Computed values

* MoS2, sheet, on the lattice of MoSe2: Stillinger-Weber (force field) lowest optical phonon frequency at Γ (imaginary shown as negative) 260.7 cm^-1
* CdHgSTe [R3m], 1 GPa: r²SCAN lowest optical phonon frequency at Γ (imaginary shown as negative) 19.45 cm^-1
* CaLiSb [P4/nmm], +3% biaxial strain parallel to (001): PBEsol lowest optical phonon frequency at Γ (imaginary shown as negative) 79.45 cm^-1
* SnO, sheet, +4.8% uniaxial strain along a shortest lattice vector, other dimensions held: PBE lowest optical phonon frequency at Γ (imaginary shown as negative) 94.61 cm^-1
* Zn2SSe [P-4m2], +1% biaxial strain in the (001) plane: CHGNet 0.3.0+D3(BJ) (machine-learned potential) lowest optical phonon frequency at Γ (imaginary shown as negative) 103.0 cm^-1
* O6Ti3V [Pm]: PET-OMat-S (machine-learned potential) (remark: doubtful: it relaxed to a cell whose proportions differ from the given one's by over 8%) lowest optical phonon frequency at Γ (imaginary shown as negative) 94.68 cm^-1
* anatase-type O2Sn, lattice parameters set to ZrO2 values: LDA lowest optical phonon frequency at Γ (imaginary shown as negative) 144.5 cm^-1
* LiPtSi [F-43m]: PBEsol lowest optical phonon frequency at Γ (imaginary shown as negative) 264.3 cm^-1
* Au4MgSn [F-43m]: SevenNet-0 (machine-learned potential) lowest optical phonon frequency at Γ (imaginary shown as negative) -36.58 cm^-1
* WMoSe4, sheet, +1.5% uniaxial strain in its plane, at right angles to a shortest lattice vector: PBEsol lowest optical phonon frequency at Γ (imaginary shown as negative) 99.96 cm^-1
* Ag3Cl4Cu [P-43m]: PBE lowest optical phonon frequency at Γ (imaginary shown as negative) 27.11 cm^-1
* CsCl-type AgLi, +2% [110] uniaxial strain: PET-OMat-S (machine-learned potential) lowest optical phonon frequency at Γ (imaginary shown as negative) 298.6 cm^-1
* Au3Zn [Pm-3m]: PBEsol lowest optical phonon frequency at Γ (imaginary shown as negative) 69.68 cm^-1
* CrLiRu2 [Fm-3m]: PBE lowest optical phonon frequency at Γ (imaginary shown as negative) 101.1 cm^-1
* wurtzite GeSi, +1% [1-100] uniaxial strain: PW91 lowest optical phonon frequency at Γ (imaginary shown as negative) 68.99 cm^-1
* TaW2 [P-3m1], lattice parameters set to W2Mo values: r²SCAN lowest optical phonon frequency at Γ (imaginary shown as negative) 158.5 cm^-1
* C11b Ni2Ta, +1.5% biaxial strain parallel to (100): MACE-MPA-0 (machine-learned potential) lowest optical phonon frequency at Γ (imaginary shown as negative) 137.6 cm^-1
* Al2CoRh [C2/m]: PET-OMat-S (machine-learned potential) (remark: not the ground state) lowest optical phonon frequency at Γ (imaginary shown as negative) 139.3 cm^-1
* MoPtSi [F-43m]: r²SCAN lowest optical phonon frequency at Γ (imaginary shown as negative) 216.2 cm^-1
* YAl4N5 [I4/mmm]: r²SCAN lowest optical phonon frequency at Γ (imaginary shown as negative) -184.8 cm^-1
* N2OTiZr2 [I4/mmm]: SevenNet-l3i5 (machine-learned potential) lowest optical phonon frequency at Γ (imaginary shown as negative) 109.0 cm^-1
* BrCs2I [P4/mmm]: PET-MAD-S 1.6 (machine-learned potential) lowest optical phonon frequency at Γ (imaginary shown as negative) 39.59 cm^-1
* InPS4 [I-4]: PBEsol lowest optical phonon frequency at Γ (imaginary shown as negative) 79.77 cm^-1, mean high-frequency relative permittivity 5.995, directionally averaged long-wavelength refractive index 2.448, signed birefringence (nε − nω) 0.072 [experimental value: refractive index 2.4159 (at 643.8 nm, along c)]
* BN [P-6m2]: r2SCAN+rVV10 lowest optical phonon frequency at Γ (imaginary shown as negative) 55.06 cm^-1